DFT results

Crystal & Symmetry & Case & Functional & Remark & Result \\
\hline
bare (111) face of copper & - & reaction [CH3S]* + Ru(tmm)(CO)3 → [CH3S]Ru(tmm)(CO)2* + CO (Ru(tmm)(CO)3 = tricarbonyl(trimethylenemethane)ruthenium) at a full inhibitor layer of methanethiol (bound by MeSH → CH3S* + ½ H2; 6.1 per nm²), 1.48 nm² cell, gas at 10 Pa & transition-state theory on optB88-vdW//r2SCAN+rVV10 & not checked against measurements; an unconfirmed saddle; with estimated vibrations & log10(net TOF / s⁻¹) at 150 °C, without competing reactions -15.8; log10(net TOF / s⁻¹) at 250 °C, without competing reactions -12.9; log10(net TOF / s⁻¹) at 350 °C, without competing reactions -10.9 \\
O$_3$ adsorbed on aminated monoclinic HfO$_2$(001), with 3.8 bridging NH$_2$ and 3.8 bridging OH per nm² & - & coverage 0.95 per nm², intact & HSE06-D3//r2SCAN+rVV10 & not checked against measurements; the surface is metastable, as it has a lower form; at best metastable, as a reacted form is lower in r2SCAN+rVV10; a bond of the surface opens & adsorption energy (negative if bound) -1.23 eV \\
zinc blende GaP & - & C-for-P substitution, charge -1 & HSE06 & - & C–Ga distance to the 4 nearest Ga neighbors 2.04 angstrom; stretching force constant between carbon and each of its 4 nearest gallium atoms 7.4 eV/Å² \\
3C-CSi & - & Si vacancy, net spin 1 μB at charge +1 and 0 μB at charge 0 & r2SCAN + one-dimensional multiphonon theory with HSE06 coupling & the same atoms are lower as another defect; may be a broken-symmetry spin state; the spin is unsure; one charge would lose its carrier to a band; depends on the cell's size; such values missed their lab check badly, and real capture can be far faster & direct NMP hole capture cross section, 300 K, charge state 0 4.8e-17 cm² \\
amorphous Si$_3$N$_4$ with surface densities of 4.3 NH$_2$ and 4.3 NH per nm² & - & inhibitor layer of imidazole (bound by imidazole → C3H3N2* + H*, opening a bond of the surface), 1.16 nm² cell, 0.9 molecules per nm² & r2SCAN+rVV10 & one patch of a glass that a learned potential made; sensitive to the site; the slab has a lower form; this layer may not form & highest occupied level of the slab relative to vacuum -5.41 eV; conduction band minimum of the slab relative to vacuum -1.31 eV \\
initially bare Ag(111), after adsorbing 6.9 I per nm² & - & removal of one surface atom as AgI(g), 0.86 nm² cell & RPBE//r2SCAN+rVV10 & not checked against measurements; a rebuilt layer, which a real surface needn't reach; an upper bound & removal energy at the easiest site found, with any ligands taken from the surface 0.75 eV \\
amorphous ternary oxide containing indium and gallium in a mole ratio of 2 to 1 & - & O atom (bonded to 4 In; to 3 In without the defect; 2.80 Å from the defect) at interstitial H (charge -1; as a hydroxyl; nearest metals Ga at 2.4 Å, In at 2.5 Å, Ga at 2.6 Å, In at 2.6 Å and In at 2.7 Å) & r2SCAN & such values missed their lab check; a learned potential made the glass; metals trap two of the electrons, and in HSE06 such forms are almost never as stable as charge +1 & NQCC C_Q for ¹⁷O -2.51 MHz; quadrupole asymmetry parameter η 0.53 \\
gas-phase dissociative electron attachment e⁻ + GeCl2(NEt2) → GeCl(NEt2)⁻ + Cl & - & - & PBE0-D3(BJ)//ωB97X-D3(BJ) & not checked against measurements & thermochemical threshold at 0 K 1.53 eV \\
initially clean monoclinic ZrO$_2$($\bar{1}$11) with 0.8 HCl per nm² adsorbed & - & 1.33 nm² cell & HSE06//r2SCAN+rVV10 & - & valence band maximum of the slab relative to vacuum -7.65 eV; conduction band minimum of the slab relative to vacuum -2.46 eV \\
single Zn atom on freestanding pristine monolayer HfSe$_2$ in the 1T phase & - & - & rev-vdW-DF2 on r2SCAN+rVV10 geometries & the same calculation in r2SCAN+rVV10 missed its lab check; may not be converged & E$_{TS}$ − E$_{free}$ atom for penetration through the sheet 2.39 eV \\
amorphous ternary oxide containing indium and gallium in a mole ratio of 3 to 1 & - & In atom (bonded to 6 O; 3.92 Å from the defect) at interstitial H (charge +1; as a hydroxyl; nearest metals In at 2.6 Å, In at 2.7 Å, In at 2.8 Å, Ga at 2.9 Å and In at 3.5 Å) & r2SCAN & not checked against measurements; a learned potential made the glass; without the cell's charged background, about 0.2 eV higher per unit of positive charge; with the core hole its sign may differ & In 1s binding energy shift in the initial-state approximation, relative to the In mean in the pristine film -0.06 eV; change in the atom's initial-state In 1s binding energy on introducing the defect 0.09 eV \\
O interstitial in 5:1:6 (In:Ga:Zn) amorphous In-Ga-Zn oxide & - & at a site where it rests at charge 0 as a peroxide ion, with O bonded to In at 2.20 Å, In at 2.28 Å, In at 2.55 Å, and O bonded to In at 2.23 Å, In at 2.28 Å, Zn at 2.40 Å & DD-PBE0 & a learned potential made the glass; not checked against measurements, and a related check on crystals missed; one site in one model; includes a lasting rearrangement of the glass & (0/2-) thermodynamic transition level below the conduction band edge 1.03 eV; (0/2-) thermodynamic transition level above the valence band edge 1.93 eV \\
amorphous InGaZnO_x (In/Ga/Zn molar ratio 2/1/2) & - & O atom (bonded to 3 In and 1 Zn; 3.43 Å from the defect) at interstitial H (charge -1; as H on metal; nearest metals In at 1.9 Å, In at 2.0 Å, Zn at 3.1 Å, Zn at 3.3 Å and Zn at 3.5 Å) & r2SCAN & not checked against measurements; a learned potential made the glass; usually not the lowest form at this charge; includes a lasting rearrangement of the glass; without the cell's charged background, about 0.2 eV higher per unit of positive charge; with the core hole its sign may differ & O 1s binding energy shift in the initial-state approximation, relative to the O mean in the pristine film 0.27 eV; change in the atom's initial-state O 1s binding energy on introducing the defect 0.03 eV \\
a regular O atom near the interface of amorphous Al2O3 on amorphous In3GaZn2O8 & - & 3.9 Å into the amorphous In3GaZn2O8 from interface 1, total charge +1, reaction: O-H → H on another O, sought towards the channel's middle & r2SCAN + transition-state theory with a kT/h prefactor & one path at one site in one model; may include a change elsewhere in the stack; the products have a lower arrangement; not checked against measurements & log10(k$_{rev}$/s⁻¹) with zero-point energy correction at 125 °C 9.2; log10(k$_{rev}$/s⁻¹) with zero-point energy correction at 400 °C 11.0 \\
HBr adsorbed on the clean Pd(111) surface & - & coverage 0.95 per nm², reacted: split into Br (on Pd) and H (on Pd), 1 Br-H bond opened & vdW-DF2 & - & shortest interfacial Br-Pd bond, adsorbate Br to substrate Pd 2.67 angstrom \\
gaseous NbMe5⁻ & - & doublet, anion of: pentamethylniobium & ωB97X-D3(BJ) & - & shortest Nb–C bond length (central atom to ligand) 2.196 angstrom; largest Nb–C separation between centre and ligand 2.242 angstrom; smallest ∠(C–Nb–C) 81 deg; largest angle subtended at Nb by two C atoms 141 deg \\
the reaction IrH(PF3)3* → IrH(PF3)2* + PF3* on Al/Ir-terminated IrAl(110) & - & - & rev-vdW-DF2 & this method puts whole depositions too far uphill & reaction energy with each species adsorbed separately -0.82 eV \\
amorphous ternary oxide containing gallium and zinc in a mole ratio of 1 to 1 & - & Ga atom (neighbours O at 1.81, 1.86, 1.87 and 1.91 Å; nearest metal Ga at 3.05 Å; 4.68 Å from the defect) at an O vacancy (charge +1; the missing O was bonded to 1 Ga and 3 Zn; nearest metals Ga at 1.8 Å, Zn at 2.1 Å, Zn at 2.7 Å, Ga at 2.8 Å and Zn at 3.1 Å) & r2SCAN & not checked against measurements; a learned potential made the glass; this method's Ga and In couplings were 30 to 70% too small in two measured radicals; the isotropic part lacks core polarization; this form is never the stable one in HSE06 & ⁶⁹Ga isotropic hyperfine coupling constant 51.8 MHz; principal hyperfine parameter A$_{ii}$(⁶⁹Ga), smallest by absolute value 49.3 MHz; intermediate-magnitude principal value of the ⁶⁹Ga hyperfine tensor 50.0 MHz; largest-magnitude principal component of the gallium-69 hyperfine interaction 56.1 MHz \\
hexagonal Ru & P6$_3$/mmc & diffusion of interstitial Br, at the highest saddle for diffusion in three dimensions, Br next to 5 Ru, host Ru displaced off the lattice sites & r2SCAN & - & minimum Br-Ru distance 2.14 angstrom; distance from Br to the nearest ideal Ru lattice site (vacant) 0.97 angstrom; jump length λ of the bromine atom 1.31 angstrom \\
amorphous InGaZnO_x (In/Ga/Zn molar ratio 4/1/1) & - & O atom (bonded to 2 In and 1 Ga at 1.83 to 2.18 Å), defect-free, quenched sample 3 & HSE06 on r2SCAN geometries & such values missed their lab check; a learned potential made the glass & NQCC C_Q for ¹⁷O 4.87 MHz \\
gas-phase dissociation OSiMe3⁻ → Si(O)Me2 + CH3⁻ & - & parent molecule: trimethylsiloxyl radical & ωB97M-V//ωB97X-D3(BJ) & not checked against measurements & energy of dissociation at 0 K 3.95 eV \\
beta-Ga$_2$O$_3$ & C2/m & C-for-O substitution, on the O site with 3 Ga neighbours at a mean 1.91 Å, net spin 1 μB at charge +3 and 0 μB at charge +2, in a metastable form at charge +3 & r2SCAN & it has rearranged away from the named sites; one charge is never the lowest (negative U); the host also self-traps holes; such energies were too low in their lab check & vertical photoionization energy for hole emission from charge state +3 2.16 eV \\
BOC(CH$_3$)(CHC(CH$_3$)(O)) adsorbed on the Ir(111) surface & - & - & r2SCAN+rVV10//rev-vdW-DF2 & the same calculation in rev-vdW-DF2 missed its lab check; some starts fell apart, so it may be short-lived & formation energy relative to BH$_3$(g), H$_2$O(g), CH$_4$(g) and H$_2$(g) 2.01 eV \\
monoclinic GaInO$_4$Zn & P2/m & H at an interstitial site neighboring an O self-interstitial, Ga and Zn ordered in rows, charge -1 & r2SCAN & such values missed their lab check & initial-state chemical shift of the oxygen 1s binding energy for one atom 5.0 Å from the centre of the defect, referenced to the perfect lattice -0.71 eV; initial-state O 1s core-level binding-energy shift relative to the perfect crystal, averaged over 2 atoms 5.1 Å from the defect center -0.84 eV \\
diamond cubic Si & Fd$\bar{3}$m & N at an interstitial site neighboring O at an interstitial site, charge 0, spin 1/2, about Cs symmetry, nucleus: Si with 4 Si at 2.37 to 2.43 Å, 3.3 Å from the atom with the most spin & r2SCAN on HSE06 geometries & this charge is never the stable one & Voronoi spin population of the atom 0.038 electrons \\
BrF$_3$ on α-cristobalite SiO$_2$(101) with 4.9 single silanols per nm² & - & coverage 0.61 per nm², intact & r2SCAN+rVV10 & this method missed its lab check & adsorption energy (negative if bound) -0.90 eV \\
pristine RuAl (110) facet & - & surface Ru atom (bonded to 6 Al and 4 Ru, and to Cl of the adsorbate; 0.1 Å above the adsorbate-free surface's top heavy atom; one of 3 alike) beside reacted GeCl4 (split into ClGe (on Ru) and 3 × Cl (on Al and Ru)), coverage 1.00 per nm² & r2SCAN ΔSCF on r2SCAN+rVV10 geometries & its lab check passed, but had no case like this; other products may be lower & ruthenium 3d5/2 core-electron binding energy shift (ΔCEBE) from the same level in the substrate 0.03 eV; Ru 3d5/2 core-level shift excluding final-state screening, relative to the same line of the substrate 0.17 eV; final-state term of ΔE$_B$(Ru 3d5/2) relative to the substrate peak -0.14 eV \\
unsupported 3-cation-layer slab model of the brookite TiO$_2$ (100) surface & - & indexed on a 9.2 × 5.4 × 5.1 Å cell, bare & one-shot HSE06 on r2SCAN+rVV10 orbitals and geometries & not checked against measurements; one-shot gaps come out too wide in this compound; the k-mesh can miss a band edge & electron affinity E$_{ea}$ of the termination with the higher vacuum energy 4.34 eV; electron affinity (EA) on the lower-vacuum-level side 4.16 eV; calculated band gap E$_g$ (counting any surface states) 4.73 eV \\
CH3CH2OH adsorbed on Co(0001) & - & - & rev-vdW-DF2 & - & nearest-neighbour O_ads–Co_surf distance 2.14 angstrom; C–H bond length in the adsorbate 1.10 angstrom; d_C–C of the adsorbed species 1.51 angstrom; C–O bond length in the adsorbate 1.46 angstrom; O–H bond length in the adsorbate 0.98 angstrom \\
CF$_2$ on an initially clean (110) surface of NiAl & - & coverage 1.08 per nm², intact & vdW-DF2 & the same calculation in r2SCAN+rVV10 missed its lab check; at best metastable, as a reacted form is lower in r2SCAN+rVV10 & adsorption energy (negative if bound) -1.24 eV \\
amorphous In-Ga oxide (In:Ga = 1:5) & - & O atom (neighbours Ga at 1.83 Å (which has 3 O), Ga at 1.89 Å (5 O), Ga at 1.99 Å (5 O); 2.93 Å from the defect) at an O vacancy (charge +1; the missing O was bonded to 3 Ga; nearest metals Ga at 1.8 Å, Ga at 1.8 Å, Ga at 2.1 Å, Ga at 3.6 Å and Ga at 3.7 Å) & r2SCAN & a learned potential made the glass; this form is never the stable one in HSE06 & s contribution to the local spin moment in the PAW sphere 0.006 electrons; atomic p spin population (PAW sphere) 0.058 electrons \\
SrTiO$_3$ in its perovskite form & - & (111) film at -0.5% biaxial strain, space group P-1, pseudocubic axes a ≤ b ≤ c, single domain at 0 K and fixed strain & LDA & the same calculation in r2SCAN+rVV10 missed its lab check; functionals disagree on whether it's polar; omits the quantum motion that keeps real SrTiO3 non-polar & effective dielectric constant perpendicular to the film plane over a ±1 MV/cm field range 218; field-induced polarization perpendicular to the film at 1 MV/cm 19.18 μC/cm2; capacitive energy density at 1 MV/cm (E ⊥ film plane) 7.47 J/cm³ \\